DFT results

Calculations on hydrogen interstitial (H_i) in a-In-Sn-Zn-O with In:Sn:Zn = 4:1:1 (150-atom sample no. 1, Fermi level at the conduction band minimum, against ½H2) with HISS (remark: a learned potential made the glass; the activation energy is too high, to judge by measurements on In-Ga-Zn oxides) yield a lowest formation energy plus long-range migration barrier (charge +1) of 0.31 eV. Calculations on hydrogen interstitial (H_i) in a-In-Ga-Zn-O with In:Ga:Zn = 1:2:1 (171-atom sample no. 6, Fermi level at the conduction band minimum, against ½H2) with hybrid DFT (HSE06) (remark: a learned potential made the glass; the activation energy is too high, to judge by measurements) yield a lowest formation energy plus long-range migration barrier (charge +1) of 0.14 eV.